First-principles data

Calculations on AgGaSnSe4 (I-4) with perturbation theory (r2SCAN) yield an electronic contribution to the dielectric constant as entered in AMSET of 7.5. Calculations on CuCd<sub>2</sub>AlSe<sub>2</sub>S<sub>2</sub> (Cm) with perturbation theory (r2SCAN) yield an electronic contribution to the dielectric constant as entered in AMSET of 6.0. Calculations on hexagonal La<sub>2</sub>O<sub>2</sub>S with perturbation theory (r2SCAN) yield an electronic contribution to the dielectric constant as entered in AMSET of 4.9. Calculations on Al<sub>2</sub>GeTe (I-42d) with perturbation theory (r2SCAN) yield an electronic contribution to the dielectric constant as entered in AMSET of 10.0. Calculations on Cu2ZnSnS4 (Pmn21) (temperature: 600, bands: hse06, carriers: holes, doping: 19) with perturbation theory (r2SCAN) yield an electronic contribution to the dielectric constant as entered in AMSET of 8.8. With perturbation theory (r2SCAN), we obtain for ordered CdSiAs<sub>0.5</sub>P<sub>1.5</sub> (C2) an electronic contribution to the dielectric constant as entered in AMSET of 10.0. With perturbation theory (r2SCAN), we obtain for wurtz-stannite Ag<sub>2</sub>CdSnS<sub>4</sub> an electronic contribution to the dielectric constant as entered in AMSET of 6.6. With perturbation theory (r2SCAN), we obtain for LiScS<sub>2</sub> (R-3m) an electronic contribution to the dielectric constant as entered in AMSET of 6.2. With perturbation theory (r2SCAN), we obtain for InSiSe<sub>3</sub> (P-31m) an electronic contribution to the dielectric constant as entered in AMSET of 7.7. With perturbation theory (r2SCAN), we obtain for CuGaSnSe<sub>4</sub> (I-4) an electronic contribution to the dielectric constant as entered in AMSET of 9.0. With perturbation theory (r2SCAN), we obtain for Mg<sub>2</sub>ZnS<sub>3</sub> (Cc) an electronic contribution to the dielectric constant as entered in AMSET of 4.2. Calculations on ordered GaSb<sub>0.125</sub>As<sub>0.875</sub> (F-43m) with perturbation theory (r2SCAN) yield an electronic contribution to the dielectric constant as entered in AMSET of 12.4.